Computed values

We ran r2SCAN meta-GGA on S substituting for Ru at the Σ5 (210)[001] symmetric tilt grain boundary in CsCl-type RuAl (one solute atom per 1.19 nm²) (remark: not checked against measurements; the host has moments that may be an artifact) and found that its Rice-Wang change in the work of separation per solute atom (negative if embrittling) (solute at its most stable site on either fracture surface) is -1.37 eV, its change in the work of separation per area (solute at its most stable site on either fracture surface) is -0.18 J/m² and its free-surface segregation energy from a substitutional site in bulk RuAl (negative if bound) (solute at its most stable site on either fracture surface) is -3.46 eV.
We ran HSE06-D3//r²SCAN+rVV10 on HNMe2 adsorbed on amorphous HfO2 with 6.7 OH per nm² (coverage 0.84 per nm², intact) (remark: not checked against measurements; one small patch, and a learned potential made the glass) and found that its adsorption energy (negative if bound) is -1.36 eV.
When shear displacement of 1/6[11-2] across the (111) slip plane in GaN [F-43m, no. 216] (glide-set slip next to an existing ISF, twinning path) is calculated with PBEsol on r²SCAN geometries (remark: not checked against measurements), the unstable stacking fault energy (relaxed only along the normal, relative to the perfect crystal) is 1755 mJ/m² and the fault energy after the whole slip (relaxed only along the normal, relative to the perfect crystal) is -47.5 mJ/m².
We ran r²SCAN+rVV10 on a rearranged model of OH-containing a-Ta₂O₅ with HF adsorbed at an areal density of 1.6 nm⁻² (1.27 nm² supercell) (remark: one patch of a glass that a learned potential made) and found that its mean Bader charge (added H bonded to 1 O) is 0.64 e and its mean H-O bond length (added H bonded to 1 O) is 0.974 Å.
We ran RPBE//r²SCAN+rVV10 on the reaction Cu* + 2 Cl* → Cu vacancy + CuCl2(g) at a top Cu atom (originally bonded to 4 Cl) on CuCl2(001) (1.67 nm² cell) (remark: not checked against measurements; a lower magnetic state may exist; its electronic state is in doubt) and found that its desorption energy of the etch product is 1.26 eV.
When Al on Ta's site in a stack of amorphous Al2O3 between TaN(001) electrodes with 4.8 more O per nm² (in the electrode's outer plane at interface 1, at a site bonded to 5 N + 1 O, 8.0×10¹³ per cm²) is calculated with DFT (PBEsol) (remark: one site in one model), the Bader charge of the Al atom is 2.45 e.
We ran r2SCAN meta-GGA on a Ga atom (neighbours O at 1.88, 1.91, 2.06 and 2.08 Å; H at 1.60 Å; nearest metal Ga at 3.05 Å; 1.58 Å from the defect) at an O vacancy holding two H (charge 0; as two H on metals; the missing O was bonded to 3 Ga; nearest metals Ga at 1.6 Å, Ga at 2.1 Å, Ga at 2.8 Å, Ga at 2.9 Å and Zn at 3.3 Å) in amorphous InGaZnO₄ generated with a cooling rate of 3 K/ps (remark: not checked against measurements; a learned potential made the glass; includes a lasting rearrangement of the glass; with the core hole its sign may differ) and found that its initial-state Ga 1s binding-energy shift (relative to its element's mean in the defect-free film) is 0.14 eV and its initial-state Ga 1s binding-energy shift (relative to the same atom without the defect) is -0.19 eV.
We ran PBE0-D3(BJ) on the gas-phase reaction TaCl2(NMe2)3 → TaCl(NMe2)3 + Cl and found that its bond dissociation enthalpy at 298 K is 400.0 kJ/mol and its reaction entropy at 298 K and 1 bar is 148 J/(mol K).
When SiHCl₃ on Ge(100)-(2×1) with each dimer atom capped by a single H (adsorbed without dissociation, 0.78/nm²) is calculated with r²SCAN+rVV10, the deformation energy of the surface is 0.02 eV, the deformation energy of the adsorbate is 0.00 eV, the interaction energy of the deformed adsorbate and surface is -0.34 eV, the nonlocal dispersion term of the adsorption energy is -0.29 eV, the zero-point energy change on adsorption is 0.01 eV and the highest harmonic wavenumber of the adsorbate is 2302 cm-1.
When an O atom (neighbours In at 2.08 Å (which has 5 O), In at 2.11 Å (5 O), In at 2.19 Å (6 O)) in am-In₂O₃ (melt-quench model no. 2, without defects, 1 eV smearing, energy calibration from the experimental ZnO peak position) is calculated with LAK with a full core hole on r²SCAN geometries (remark: not checked against measurements; a learned potential made the glass), the peak cross-section of the O K-edge absorption (1st of 5 peaks) is 0.90 Mb, the peak cross-section of the O K-edge absorption (2nd of 5 peaks) is 0.69 Mb, the peak cross-section of the O K-edge absorption (3rd of 5 peaks) is 0.58 Mb, the peak cross-section of the O K-edge absorption (4th of 5 peaks) is 0.40 Mb and the peak cross-section of the O K-edge absorption (5th of 5 peaks) is 0.42 Mb.
When TiRe [Pm-3m] is calculated with DFT (PBEsol) (remark: not checked against measurements), the ballistic conductance per area (across the (001) plane) is 1.24 ×10¹⁵ S/m², the ballistic conductance per area (across the (110) plane) is 1.20 ×10¹⁵ S/m², the ballistic conductance per area (across the (111) plane) is 1.21 ×10¹⁵ S/m² and the ballistic conductance per area (mean over all planes) is 1.21 ×10¹⁵ S/m².
We ran B2GP-PLYP-D3(BJ)//ωB97X-D3(BJ) on the electron-attachment-induced fragmentation of vapor-phase RhHCl₂ into RhCl₂⁻ and neutral H (remark: not checked against measurements; a ground state's spin is unsure) and found that its thermochemical threshold energy at 0 K is -1.14 eV.
We ran ωB97M-V/C-PCM//B3LYP-D4 on the aqueous cleavage of the Si-N bond of Si(NHSiH3)3-NH2 (a cluster model of silicon nitride) by H2O2 (keeping its O-O bond) (3 added explicit waters, c(etchant) = 1 mol/L, along the associative path) (remark: this method missed its lab check) and found that its Gibbs energy of the reactant complex relative to the separated reactants (25 °C) is 26.6 kJ/mol, its Gibbs energy of the first transition state relative to the separated reactants (Si-O forms, 25 °C) is 60.1 kJ/mol, its Gibbs energy of the intermediate relative to the separated reactants (adduct, 25 °C) is 17.5 kJ/mol, its Gibbs energy of the second transition state relative to the separated reactants (Si-N breaks, 25 °C) is 14.5 kJ/mol and its Gibbs energy of the product complex relative to the separated reactants (25 °C) is -22.6 kJ/mol.
We ran RPBE//r²SCAN+rVV10 on the etch step *Sr + *OH + HBr(g) → *Sr-Br + H2O(g) (HBr turning OH into H2O, with its Br going to Sr) on hydroxylated tetragonal SrTiO3(001), SrO-ended, with 3.3 OH that bridge two Sr and 3.3 lattice OH per nm² (1.21 nm² supercell) (remark: not checked against measurements; no saddle was found; the surface is metastable, as it has a lower form) and found that its overall barrier (largest rise from any state to a later one, desorption included) is 0.29 eV.
We ran r²SCAN+rVV10//rev-vdW-DF2 on IrF₄ adsorbed on the Al/Ir-terminated IrAl(110) surface (remark: the same calculation in rev-vdW-DF2 missed its lab check on binding energies) and found that its harmonic free energy of adsorption at 10 Pa (200 °C) is -3.67 eV, its harmonic free energy of adsorption at 10 Pa (300 °C) is -3.38 eV and its harmonic free energy of adsorption at 10 Pa (400 °C) is -3.09 eV.
We ran PBE0-D3(BJ)//ωB97X-D3(BJ) on the gas-phase dissociative electron attachment e⁻ + C7F8 → C7F7 (SMILES F[C](F)c1c(F)c(F)c(F)c(F)c1F) + F⁻ (parent molecule: octafluorotoluene) (remark: not checked against measurements) and found that its thermochemical threshold energy at 0 K is 1.59 eV.